Computed values

We ran ωB97M-V//ωB97X-D3(BJ) on the gas-phase dissociative electron attachment e⁻ + YPhCl2 → YPhCl + Cl⁻ (remark: not checked against measurements) and found that its reaction threshold energy from thermochemistry at 0 K is 1.82 eV. We ran ωB97M-V//ωB97X-D3(BJ) on the gas-phase dissociative electron attachment e⁻ + CrO2H(NMe2) → Cr(O)H(NMe2) + O⁻ (remark: not checked against measurements; unsure, as CCSD(T) disagrees; the double hybrid and the other functionals disagree) and found that its reaction threshold energy from thermochemistry at 0 K is 3.36 eV. We ran r2SCAN-D4//ωB97X-D3(BJ) on the gas-phase dissociative electron attachment e⁻ + SiF3(iPr-amd) → SiF2(iPr-amd) + F⁻ (iPr-amd: N,N'-diisopropylacetamidinato) (remark: not checked against measurements) and found that its reaction threshold energy from thermochemistry at 0 K is 3.45 eV. We ran CCSD(T)//ωB97X-D3(BJ) on the gas-phase dissociative ionization e⁻ + GeHEt3 → GeHEt2⁺ + C2H5 + 2 e⁻ (remark: not checked against measurements) and found that its reaction threshold energy from thermochemistry at 0 K is 9.90 eV. We ran ωB97M-V//ωB97X-D3(BJ) on the gas-phase dissociative electron attachment e⁻ + MgCp(vinyl) → Mg(vinyl) + Cp⁻ (remark: not checked against measurements) and found that its reaction threshold energy from thermochemistry at 0 K is 1.90 eV. When the gas-phase dissociative ionization e⁻ + S(NEtMe)2 → S(NEtMe) + NEtMe⁺ (rearranged) + 2 e⁻ is calculated with PBE0-D3(BJ)//ωB97X-D3(BJ) (remark: not checked against measurements), the reaction threshold energy from thermochemistry at 0 K is 7.19 eV. We ran CCSD(T)//ωB97X-D3(BJ) on the gas-phase ion-pair formation e⁻ + TaMeCl4 → TaCl4⁺ + CH3⁻ + e⁻ (remark: not checked against measurements) and found that its reaction threshold energy from thermochemistry at 0 K is 9.42 eV. We ran r2SCAN-D4//ωB97X-D3(BJ) on the gas-phase dissociative ionization e⁻ + Ti(tBu)(OMe)3 → Ti(OMe)3⁺ + tBu + 2 e⁻ (remark: not checked against measurements) and found that its reaction threshold energy from thermochemistry at 0 K is 8.44 eV. When the gas-phase ion-pair formation e⁻ + SiPhF3 → SiF3⁻ + Ph⁺ + e⁻ is calculated with CCSD(T)//ωB97X-D3(BJ) (remark: not checked against measurements), the reaction threshold energy from thermochemistry at 0 K is 10.59 eV. When the gas-phase ion-pair formation e⁻ + MnCp(CO)(SMe2) → MnCp(CO)⁻ + Me2S⁺ + e⁻ is calculated with r2SCAN-D4//ωB97X-D3(BJ) (remark: not checked against measurements), the reaction threshold energy from thermochemistry at 0 K is 8.59 eV. When the gas-phase dissociative ionization e⁻ + TeCl(OtBu) → Te(OtBu) + Cl⁺ + 2 e⁻ is calculated with PBE0-D3(BJ)//ωB97X-D3(BJ) (remark: not checked against measurements), the reaction threshold energy from thermochemistry at 0 K is 15.74 eV. We ran CCSD(T)//ωB97X-D3(BJ) on the gas-phase ion-pair formation e⁻ + SbCl2(OSiMe3) → SbCl2⁻ + OSiMe3⁺ (rearranged) + e⁻ (remark: not checked against measurements; a ground state's spin is unsure) and found that its reaction threshold energy from thermochemistry at 0 K is 8.12 eV. When the hfac⁺ (rearranged) + Mn(OH) + 2 e⁻ dissociative-ionization channel of e⁻ + Mn(OH)(hfac) in the gas phase (hfac: hexafluoroacetylacetonato) is calculated with ωB97M-V//ωB97X-D3(BJ) (remark: not checked against measurements), the reaction threshold energy from thermochemistry at 0 K is 14.71 eV. We ran CCSD(T)//ωB97X-D3(BJ) on the gas-phase dissociative electron attachment e⁻ + SeCl(OtBu) → SeCl + OtBu⁻ (remark: not checked against measurements) and found that its reaction threshold energy from thermochemistry at 0 K is 0.61 eV. We ran B2GP-PLYP-D3(BJ)//ωB97X-D3(BJ) on the dissociative (e,2e) ionization of gas-phase Cr(CO)5(PH3) to PH3⁺ and neutral Cr(CO)5 (remark: not checked against measurements) and found that its reaction threshold energy from thermochemistry at 0 K is 11.59 eV. We ran PBE0-D3(BJ)//ωB97X-D3(BJ) on the gas-phase dissociative ionization e⁻ + SiCl3(NMe2) → SiCl3 + NMe2⁺ (rearranged) + 2 e⁻ (remark: not checked against measurements) and found that its reaction threshold energy from thermochemistry at 0 K is 9.83 eV. We ran r2SCAN-D4//ωB97X-D3(BJ) on the gas-phase dissociative electron attachment e⁻ + La(SiMe3)Cl2 → La(SiMe3)Cl + Cl⁻ (remark: not checked against measurements) and found that its reaction threshold energy from thermochemistry at 0 K is 1.87 eV. When the gas-phase dissociative ionization e⁻ + AlCl2(iPr-amd) → AlCl2⁺ + iPr-amd + 2 e⁻ (iPr-amd: N,N'-diisopropylacetamidinato) is calculated with r2SCAN-D4//ωB97X-D3(BJ) (remark: not checked against measurements), the reaction threshold energy from thermochemistry at 0 K is 13.14 eV. When the gas-phase dissociative electron attachment e⁻ + WHEt5 → WHEt4⁻ (rearranged) + C2H5 is calculated with ωB97M-V//ωB97X-D3(BJ) (remark: not checked against measurements; a ground state's spin is unsure), the reaction threshold energy from thermochemistry at 0 K is 0.72 eV. When the gas-phase dissociative ionization e⁻ + WOCl4(thf) → WOCl3(thf)⁺ + Cl + 2 e⁻ (thf: tetrahydrofuran) is calculated with PBE0-D3(BJ)//ωB97X-D3(BJ) (remark: not checked against measurements), the reaction threshold energy from thermochemistry at 0 K is 9.97 eV. We ran ωB97M-V//ωB97X-D3(BJ) on the gas-phase dissociative electron attachment e⁻ + RhCp(vtms)(CO) → RhCp(vtms)⁻ (rearranged) + CO (vtms: vinyltrimethylsilane) (remark: not checked against measurements; far from the other functionals) and found that its reaction threshold energy from thermochemistry at 0 K is 0.50 eV. We ran B2GP-PLYP-D3(BJ)//ωB97X-D3(BJ) on the gas-phase ion-pair formation e⁻ + CoCp(CO)(NCMe) → CoCp(CO)⁻ + MeCN⁺ + e⁻ (NCMe: acetonitrile) (remark: not checked against measurements; the double hybrid and the other functionals disagree; a ground state's spin is unsure) and found that its reaction threshold energy from thermochemistry at 0 K is 12.97 eV. When the Ni(O2CH) + rearranged O2CH⁺ + 2e⁻ channel in the electron ionization of gas-phase Ni(O2CH)2 is calculated with CCSD(T)//ωB97X-D3(BJ) (remark: not checked against measurements; a ground state's spin is unsure), the reaction threshold energy from thermochemistry at 0 K is 11.77 eV. When the gas-phase dissociative electron attachment e⁻ + SiI(OMe)3 → Si(OMe)3⁻ + I is calculated with CCSD(T)//ωB97X-D3(BJ) (remark: not checked against measurements), the reaction threshold energy from thermochemistry at 0 K is 2.13 eV.